Computed values

Within MACE-MPA-0 (machine-learned potential), a ruthenium-for-rhodium substitution (Ru_Rh) (next to 12 Rh) in Rh7 Y1 (Fm-3m) (1 out of 28) is found to have a ΔE_sub of 0.1 eV.
Within MS-PBEl, a tellurium-for-bromine substitution (Te_Br) in a sheet of Br1 Cl1 O2 Sc2 (1 out of 4) (remark: doubtful: it includes the strain energy of another functional's geometry) is found to have a ΔE_sub of 2.7 eV.
Within r²SCAN, a selenium-for-chlorine substitution (Se_Cl) in Cl1 Ga4 La3 (I4/mcm) (1 out of 4) is found to have a ΔE_sub of -0.2 eV.
Within PET-MAD-S 1.6 (machine-learned potential), a germanium-for-aluminum substitution (Ge_Al) in Al1 Cu1 Ga4 (I4/mcm) (1 out of 4) is found to have a ΔE_sub of 0.7 eV.
Within HSE06, a nickel-for-palladium substitution (Ni_Pd) in Ga1 Hf4 Pd1 (P4/mcc) (1 out of 4) is found to have a ΔE_sub of 0.7 eV.
An indium-for-hafnium substitution (In_Hf) in dihafnium sulfide (P6_3/mmc) (1 out of 16) was studied in MACE-MPA-0 (machine-learned potential), where its ΔE_sub equals 1.2 eV.
Within PET-OMAD-S (machine-learned potential), a nitrogen-for-carbon substitution (N_C) in C1 Ge3 Si1 (C2/m) (1 out of 6) is found to have a ΔE_sub of -0.8 eV.
Within r2SCAN+rVV10, a tantalum-for-zirconium substitution (Ta_Zr) in Te8 Ti1 W1 Zr2 (P-1) (1 out of 6) is found to have a ΔE_sub of 1.7 eV.
Within r²SCAN, an arsenic-for-germanium substitution (As_Ge) (5-fold site) in Au4 Ba2 Ge3 Mg1 (C222) (1 out of 9) is found to have a ΔE_sub of -0.5 eV.
An aluminum-for-zinc substitution (Al_Zn) in Cd2 Mg1 O5 Zn2 (I-4m2) (1 out of 10) was studied in PBEsol, where its ΔE_sub equals -3.7 eV.
An arsenic-for-phosphorus substitution (As_P) (site 1 of 2) in Ba3 In2 P4 (C2/c) (1 out of 16) was studied in PET-OMat-S (machine-learned potential), where its ΔE_sub equals -0.1 eV.
An aluminum-for-chromium substitution (Al_Cr) in A15 Cr3Ge (1 out of 24) was studied in SCAN (remark: doubtful: it includes the strain energy of another functional's geometry), where its ΔE_sub equals 0.7 eV.